When silicon cluster Si(SiH₃)₂(OH)-H: Si-H cleavage by aqueous OH⁻ with N(CH₃)₄⁺ (3 further explicit waters, etchant at 1 mol/L, its parts already together, associative path) is calculated with ωB97M-V/SMD//B3LYP-D4 (remark: this method missed its lab check; no saddle was found, so a constrained structure stands in for it), the ΔG‡(TS2) with respect to the separated reactants for Si–H bond scission at 25 °C is 38.4 kJ mol⁻¹. We ran LC-ωPBE-D3(BJ)/SMD//B3LYP-D4 on the aqueous cleavage of the Ge-N bond of GeF3-NHGe(OH)3 (a cluster model of the oxidised surface of a nitride of Ge) by H2O2 (keeping its O-O bond) (3 further explicit waters, etchant at 1 mol/L, associative path) (remark: this method missed its lab check; in ωB97M-V/SMD it lies below a neighboring minimum, so is no barrier from that side) and found that its Gibbs free energy of the second transition state (H transfer) relative to the separated reactants at 25 °C is 0.9 kJ mol⁻¹ and its free energy of the fifth transition state (hydrogen transfer) with respect to the isolated reactants at 25 °C is -40.8 kJ mol⁻¹. When the aqueous cleavage of the Si-O bond of Si(OH)F2-OH by two HF (3 further explicit waters, etchant at 1 mol/L, its parts already together, associative path) is calculated with ωB97M-V/SMD//B3LYP-D4 (remark: this method missed its lab check; in ωB97M-V/SMD it lies below a neighboring minimum, so is no barrier from that side), the Gibbs free energy of the second transition state (H transfer) relative to the separated reactants at 25 °C is 7.4 kJ mol⁻¹. We ran r²SCAN-D4/SMD//B3LYP-D4 on the Si–Si bond of the Si cluster SiF₃–SiH₃ oxidized by aqueous H₂O₂ in the presence of F⁻ (3 further explicit waters, etchant at 1 mol/L, its parts already together, multistep oxidation) (remark: this method missed its lab check; in ωB97M-V/SMD it lies below a neighboring minimum, so is no barrier from that side) and found that its Gibbs free energy of TS2 (Si–O bond formation and 2 H transfers) relative to the separated reactants at 25 °C is -1.0 kJ mol⁻¹. When the cleavage of the Zr-O bond in Zr(OSiH₃)₂(OH)-OSiH₃ (a model cluster for Zr silicate) by aqueous H₃PO₄ (3 further explicit waters, etchant at 1 mol/L, a path on which the metal first binds the new group) is calculated with ωB97M-V/C-PCM//B3LYP-D4 (remark: this method missed its lab check; in ωB97M-V/SMD it lies below a neighboring minimum, so is no barrier from that side; includes the metal's uptake of water; the metal may hold too few waters; forms with a further bridge, which can be much lower, were left out), the Gibbs free energy of the second transition state (H transfer) relative to the separated reactants at 25 °C is -65.8 kJ mol⁻¹. When aqueous-phase Si–Br cleavage through HF attack on a Si(SiH₃)₃–Br cluster representing silicon after halogen etching (4 further explicit waters, etchant at 1 mol/L, associative path) is calculated with PBE0-D3(BJ)/SMD//B3LYP-D4 (remark: this method missed its lab check; no saddle was found, so a constrained structure stands in for it), the ΔG‡(TS2) with respect to the separated reactants for Si–Br bond scission at 25 °C is 4.5 kJ mol⁻¹. When the aqueous cleavage of the Si-O bond of Si(CH3)(OH)2-OSiH3 (a cluster model of a low-k organosilicate) by HF (4 further explicit waters, etchant at 1 mol/L, associative path) is calculated with ωB97M-V/C-PCM//B3LYP-D4 (remark: this method missed its lab check; in ωB97M-V/SMD it lies below a neighboring minimum, so is no barrier from that side), the Gibbs free energy of the second transition state (H transfer) relative to the separated reactants at 25 °C is 56.3 kJ mol⁻¹ and the ΔG(TS3, Si–O cleavage) vs. separated reactants at 25 °C is 48.1 kJ mol⁻¹. When the aqueous cleavage of the Si-H bond of Si(SiH3)3-H (a cluster model of silicon) by HF2⁻ (1 further explicit water, etchant at 1 mol/L, associative path) is calculated with LC-ωPBE-D3(BJ)/SMD//B3LYP-D4 (remark: this method missed its lab check; no saddle was found, so a constrained structure stands in for it; with so few waters the separated reactants lie too high, so the etchant seems too reactive), the Gibbs free energy ΔG at 25 °C of the second transition state, in which the Si–H bond breaks and hydrogen is transferred, referenced to infinitely separated reactants is 97.1 kJ mol⁻¹.